Computed values

| Formula | Symmetry | System | Method | Remark | Result |
|---|---|---|---|---|---|
| wurtzite aluminum nitride | P6_3mc | Sc_Al-Mg_Al complex, charge 0, spin 1/2, about Cs symmetry, nucleus: Sc with 4 N at 2.04 to 2.05 Å, part of the defect, 4.98 Å from the atom with the most spin | DD-PBE0 on HSE06 geometries | not checked against measurements | nuclear quadrupole coupling constant of ⁴⁵Sc -9.43 MHz |
| wurtzite GaN | P63mc | Mn on Ga's site next to Sc on Ga's site, charge -1, spin 5/2, about Cs symmetry, nucleus: Sc with 4 N at 2.02 to 2.07 Å, part of the defect, 3.2 Å from the atom with the most spin | hybrid DFT (HSE06) | not checked against measurements | nuclear quadrupole coupling constant of ⁴⁵Sc 8.06 MHz; EFG asymmetry parameter η 0.27 |
| 4H-silicon carbide | - | Sc_Si-Be_Si complex, 4H polytype, charge -2, spin 1/2, on the hexagonal site of Si and the quasi-cubic site of Si, about Cs symmetry, nucleus: Sc with 5 C at 2.10 to 2.79 Å, part of the defect, 2.11 Å from the atom with the most spin | r2SCAN on HSE06 geometries | not checked against measurements | nuclear quadrupole coupling constant of ⁴⁵Sc 11.1 MHz |
| HfO2 | Pca21 | Al on Hf's site next to Sc on Hf's site, charge -1, spin 1/2, about C1 symmetry, nucleus: Sc with 7 O at 2.04 to 2.57 Å, part of the defect, 2.57 Å from the atom with the most spin | DD-PBE0 on HSE06 geometries | not checked against measurements; this charge is never the stable one; the electron may be partly the host's own | nuclear quadrupole coupling constant of ⁴⁵Sc -19.7 MHz |
| HfZrO4 | Pc | La on Zr's site next to Sc on Hf's site, polar orthorhombic phase, Hf and Zr in alternate (001) planes, charge -1, spin 1/2, about C1 symmetry, nucleus: Sc with 7 O at 2.03 to 2.40 Å, part of the defect, 2.09 Å from the atom with the most spin | r2SCAN on HSE06 geometries | not checked against measurements; this charge is never the stable one; the sign means little, as η is near 1 | nuclear quadrupole coupling constant of ⁴⁵Sc -6.46 MHz |